{"formula": "LaIn3", "sg": "No. 221", "xc": "MACE-MPA-0 (machine-learned potential)", "remark": "without LO-TO splitting", "highest-frequency Γ mode without LO–TO splitting [cm-1]": 133}
{"formula": "ScInAl2N4", "sg": "No. 99", "xc": "DFT (PBEsol)", "remark": "without LO-TO splitting", "highest-frequency Γ mode without LO–TO splitting [cm-1]": 761}
{"formula": "TiNb2CN2", "sg": "I4/mmm", "xc": "DFT (PBEsol)", "remark": "without LO-TO splitting", "highest-frequency Γ mode without LO–TO splitting [cm-1]": 726}
{"formula": "TiNb2Al", "sg": "P4/mmm", "xc": "r2SCAN meta-GGA", "remark": "without LO-TO splitting", "highest-frequency Γ mode without LO–TO splitting [cm-1]": 304}
{"formula": "ScGa2YN4", "sg": "No. 65", "xc": "MACE-MPA-0 (machine-learned potential)", "remark": "without LO-TO splitting", "highest-frequency Γ mode without LO–TO splitting [cm-1]": 645}
{"formula": "fluoroperovskite cesium calcium fluoride", "case": "at 2 GPa", "xc": "DFT (PBEsol)", "remark": "without LO-TO splitting", "highest-frequency Γ mode without LO–TO splitting [cm-1]": 401}
{"formula": "gamma-TiAl", "sg": "P4/mmm", "case": "at 20 GPa", "xc": "DFT-LDA", "remark": "without LO-TO splitting", "highest-frequency Γ mode without LO–TO splitting [cm-1]": 398}
{"formula": "LaSF", "sg": "P4/nmm", "case": "-1.5% biaxial strain in the (001) plane", "xc": "DFT (PBEsol)", "remark": "without LO-TO splitting", "highest-frequency Γ mode without LO–TO splitting [cm-1]": 336}
{"formula": "TaMo3", "sg": "No. 221", "xc": "MACE-MPA-0 (machine-learned potential)", "remark": "without LO-TO splitting", "highest-frequency Γ mode without LO–TO splitting [cm-1]": 191}
{"formula": "antifluorite potassium telluride", "xc": "DFT (PBEsol)", "remark": "without LO-TO splitting", "highest-frequency Γ mode without LO–TO splitting [cm-1]": 112}
{"formula": "LiBGeO4", "sg": "No. 82", "xc": "PET-OMat-S (machine-learned potential)", "remark": "without LO-TO splitting", "highest-frequency Γ mode without LO–TO splitting [cm-1]": 893}
{"formula": "Ti2RuC", "sg": "No. 194", "xc": "MACE-MPA-0 (machine-learned potential)", "remark": "without LO-TO splitting", "highest-frequency Γ mode without LO–TO splitting [cm-1]": 520}